Computed values

| crystal | system | method | remark | quadrupole coupling C_Q of ¹⁷O [MHz] |
|---|---|---|---|---|
| a-InGaZnO₄ (cooling rate 3 K/ps) | O atom (bonded to 1 In, 1 Ga and 2 Zn at 1.94 to 2.14 Å), pristine, quenched model 8 | HSE06 on r2SCAN geometries | such values missed their lab check; a learned potential made the glass | 2.47 |